Computed values

Crystal, Symmetry, Method, Result
C18H14Cl2N2O2, P-1, r2SCAN+rVV10, electron DOS mass m_de 5.3 m0; effective density of states at the conduction band edge at 300 K 3.1e+20 per cm³; energy separation between the two lowest conduction bands 0.06 eV; hole effective mass m_p* 12 m0; effective hole mass for density of states calculations 8.2 m0; effective density of states at the valence band edge at 300 K 5.9e+20 per cm³
Rb4Cu2BiAs, Amm2, r2SCAN+rVV10, heat of formation -0.4 eV per atom
Rb3ScSi2O7, P63/mmc, r2SCAN shifted to the HSE06 gap, absorption threshold for vertical transitions at α = 1 μm⁻¹ 6.22 eV; calculated excess of the optical onset over the energy gap 0.74 eV; absorption threshold for vertical transitions at α = 10 μm⁻¹ 6.46 eV; direct-transition absorption coefficient α(589 nm) 0.00 per μm; ideal solar cell efficiency for a 0.5 μm thick absorber with direct absorption only 0.0 %
Ca3CuIn3Sn2, P-62m, DFT (r2SCAN), free-carrier plasma energy without interband screening 3.22 eV; smallest principal Drude plasma energy ħω_p 3.00 eV; lowest bulk plasmon energy 11.95 eV; localized surface plasmon resonance quality factor −ε_1/ε_2 at 633 nm 0.31; percentage of solar radiation absorbed by an opaque slab 40 %; visible light transmittance of a 10 nm film 19 %
C5H5AgClN5O4, P-1, r2SCAN+rVV10 shifted to the HSE06 gap, absorption threshold for vertical transitions at α = 1 μm⁻¹ 4.30 eV; calculated excess of the optical onset over the energy gap 0.00 eV; absorption threshold for vertical transitions at α = 10 μm⁻¹ 4.59 eV; direct-transition absorption coefficient α(589 nm) 0.00 per μm; ideal solar cell efficiency for a 0.5 μm thick absorber with direct absorption only 0.0 %
MnHfTaO6, P4_2nm, r2SCAN+U shifted to the HSE06 gap, ordinary refractive index at 589 nm 2.15; real part of the refractive index for E ∥ c at 589 nm 2.35
Co2(OH)3Br, C2/m, hybrid DFT (HSE06), calculated direct gap E_g^dir 4.30 eV
TlCaMnBr6, P-3, r2SCAN+U+rVV10, Tl 6s orbital occupancy per atom 1.6; centre of gravity of the occupied Tl 6s states with respect to the top of the valence band -4.22 eV; Tl 6p orbital occupancy per atom 1.1; Mn 3d orbital occupancy per atom 5.2; centre of gravity of the occupied Mn 3d states with respect to the top of the valence band -3.33 eV; Br 4p orbital occupancy per atom 5.5
Ba8Zn2In3, P2/m, DFT (r2SCAN), average net Bader charge per Ba atom 0.90 e; average net Bader charge per Zn atom -1.34 e; average net Bader charge per In atom -1.50 e
La2Ce3YN6, C2/m, DFT (r2SCAN), mean La Bader volume 19.7 Å³; mean Ce Bader volume 18.0 Å³; mean Y Bader volume 14.0 Å³; mean N Bader volume 15.6 Å³
Co(OH)2, C2/m, r2SCAN+U+rVV10, mean Co Bader volume 9.4 Å³; mean O Bader volume 13.1 Å³; mean H Bader volume 1.9 Å³
RbTaOBr2Cl2, C2, r2SCAN+rVV10, electric field gradient V_zz at Rb 2.73 ×10²¹ V/m²; quadrupole asymmetry parameter for rubidium 0.61; modulus of the rubidium nuclear quadrupole coupling e²Qq/h 8.81 MHz; highest NQR transition frequency for Rb 4.67 MHz; electric field gradient V_zz at Ta -51.3 ×10²¹ V/m²; quadrupole asymmetry parameter for tantalum 0.12